First-principles data

La2Ga2Al (space group P4/mbm) / r2SCAN / ΔE<sub>f</sub> -0.6 eV/atom
Sc2Pd3Zn4 (space group C2/m) / r2SCAN / ΔE<sub>f</sub> -0.6 eV/atom
HfRh4Ga3 (space group P4/mmm) / r2SCAN / ΔE<sub>f</sub> -0.9 eV/atom
ZnNpO4 (space group Cmmm) / r2SCAN+U / ΔE<sub>f</sub> -2.5 eV/atom
Mn<sub>5</sub>GeBr<sub>12</sub> (space group C2/m) / r2SCAN+U+rVV10 / ΔE<sub>f</sub> -1.1 eV/atom
ZnGa2Br8 (space group C2/m) / r2SCAN+rVV10 / ΔE<sub>f</sub> -0.9 eV/atom
SrBe<sub>2</sub>AsP (space group I4mm) / r2SCAN / ΔE<sub>f</sub> -0.8 eV/atom
Zr2NiSiP (space group P63/mmc) / r2SCAN / ΔE<sub>f</sub> -1.2 eV/atom
CsAgAu<sub>2</sub>Se<sub>2</sub> (space group C2/m) / r2SCAN+rVV10 / ΔE<sub>f</sub> -0.5 eV/atom
Ag<sub>5</sub>Zn<sub>2</sub>Al<sub>5</sub> (space group C2/m) / r2SCAN / ΔE<sub>f</sub> 0.0 eV/atom
Rb<sub>2</sub>MnPo<sub>2</sub>S<sub>6</sub> (space group P6<sub>3</sub>/mcm) / r2SCAN+rVV10 / ΔE<sub>f</sub> -0.7 eV/atom
BaPd2Al (space group R-3m) / r2SCAN / ΔE<sub>f</sub> -0.7 eV/atom
Pd<sub>4</sub>AuSe (space group C2/c) / r2SCAN / ΔE<sub>f</sub> -0.1 eV/atom
CdAl<sub>2</sub>TeO<sub>6</sub> (space group C2/c) / r2SCAN / ΔE<sub>f</sub> -2.2 eV/atom
V3Fe2Al2 (space group R-3m) / r2SCAN / ΔE<sub>f</sub> -0.2 eV/atom
CsGaCl<sub>4</sub> (caesium tetrachlorogallate) (space group Pnma) / r2SCAN+rVV10 / ΔE<sub>f</sub> -1.8 eV/atom
Ca<sub>2</sub>IrGa<sub>2</sub> (space group C2/c) / r2SCAN / ΔE<sub>f</sub> -0.6 eV/atom
Ca<sub>2</sub>FePdO<sub>6</sub> (space group C2/m) / r2SCAN+U / ΔE<sub>f</sub> -1.9 eV/atom
Mg<sub>2</sub>Ir<sub>12</sub>P<sub>7</sub> (space group P-6) / r2SCAN / ΔE<sub>f</sub> -0.5 eV/atom
Pu2BrCl3 (space group C2/m) / r2SCAN+rVV10 / ΔE<sub>f</sub> -2.1 eV/atom
Cs<sub>2</sub>KGdBr<sub>6</sub> (space group Fm-3m) / r2SCAN+rVV10 / ΔE<sub>f</sub> -2.1 eV/atom
CaCuV<sub>2</sub>O<sub>7</sub> (space group P2/c) / r2SCAN / ΔE<sub>f</sub> -2.4 eV/atom
Pd<sub>2</sub>GeO<sub>6</sub> (space group C2/m) / r2SCAN+rVV10 / ΔE<sub>f</sub> -0.9 eV/atom
Ag<sub>3</sub>MnBr<sub>2</sub>F<sub>6</sub> (space group C2/m) / r2SCAN+U / ΔE<sub>f</sub> -1.6 eV/atom